| crystal | method | remark | E_seg relative to the most stable bulk Rh site (negative = bound) [eV] |
|---|---|---|---|
| H diffusion along the Σ5 (310)[001] symmetric tilt grain boundary in fcc Rh | RPBE | the same calculation in r2SCAN missed its lab check | -0.29 |